Calculated properties

RbAg(SeO4)2 [C2/m] by r²SCAN -> volume 16 Å³ per atom
Br₅CdCs₂Cu [Cmc2₁] by r²SCAN+rVV10 -> volume 34 Å³ per atom
B₃CsF₁₂Pb [Cm] by r²SCAN -> volume 16 Å³ per atom
MnAu3Zn4 [C2/m] by r²SCAN -> volume 16 Å³ per atom
CeCl₃H₉N₃ [P-1] by r²SCAN+rVV10 -> volume 13 Å³ per atom
CaY4Te5 [I4/m] by r²SCAN+rVV10 -> volume 29 Å³ per atom
LaMg₂Si₂ [I4/mmm] by r²SCAN -> volume 22 Å³ per atom
Ge₆Nb₅Ti₅ [Amm2] by r²SCAN -> volume 16 Å³ per atom
CrGeTe₆ [C2/m] by r²SCAN+rVV10 -> volume 30 Å³ per atom
Zr3RhIrAuZn3 [P-6] by r²SCAN -> volume 17 Å³ per atom
C₉H₇NS [P2₁2₁2₁] by r²SCAN+rVV10 -> volume 10 Å³ per atom
C₂₁H₁₅BrOS [P-1] by r²SCAN+rVV10 -> volume 10 Å³ per atom
Ga₂InSrZn [Imm2] by r²SCAN -> volume 22 Å³ per atom
IrSc₂Zr [Cmcm] by r²SCAN -> volume 21 Å³ per atom
AgCSc₃ [R-3c] by r²SCAN -> volume 18 Å³ per atom
FePd₄Zn [P4/mmm] by r²SCAN -> volume 14 Å³ per atom